DFT results

| crystal | space group | functional | result |
|---|---|---|---|
| La₂MnCuAs₂O₂ | P-4m2 | r2SCAN | mean Bader charge on lanthanum atoms 2.01 e; mean Bader charge on manganese atoms 0.85 e; mean Bader charge on copper atoms 0.12 e; mean Bader charge on arsenic atoms -1.15 e; mean Bader charge on oxygen atoms -1.35 e |
| BaSrAg₄ | Immm | r2SCAN | mean Bader charge on barium atoms 1.26 e; mean Bader charge on strontium atoms 1.41 e; mean Bader charge on silver atoms -0.67 e |
| BaCuAg | I-4m2 | r2SCAN | mean Bader charge on barium atoms 1.24 e; mean Bader charge on copper atoms -0.52 e; mean Bader charge on silver atoms -0.72 e |
| Na2Cr2SnS6 | C2/m | r2SCAN | mean Bader charge on sodium atoms 0.87 e; mean Bader charge on chromium atoms 1.43 e; mean Bader charge on tin atoms 1.71 e; mean Bader charge on sulfur atoms -1.05 e |
| Sr2La3CoFe4O15 | R3m | r²SCAN+U | mean Bader charge on strontium atoms 1.62 e; mean Bader charge on lanthanum atoms 2.18 e; mean Bader charge on cobalt atoms 1.51 e; mean Bader charge on iron atoms 1.93 e; mean Bader charge on oxygen atoms -1.27 e |
| Na₃Ga₃GeO₈ | R-3m | r2SCAN | mean Bader charge on sodium atoms 0.87 e; mean Bader charge on gallium atoms 1.97 e; mean Bader charge on germanium atoms 2.45 e; mean Bader charge on oxygen atoms -1.37 e |
| Zr₂Rh₃Pd₃ | Pmmm | r2SCAN | mean Bader charge on zirconium atoms 1.77 e; mean Bader charge on rhodium atoms -0.61 e; mean Bader charge on palladium atoms -0.57 e |
| NbIrGa | P-62m | r2SCAN | mean Bader charge on niobium atoms 1.23 e; mean Bader charge on iridium atoms -1.40 e; mean Bader charge on gallium atoms 0.17 e |